Calculated properties

formula & space group & functional & formation energy [eV/atom] \\
\hline
KNaAs$_2$H$_4$ & C2/c & r2SCAN+rVV10 & -0.25 \\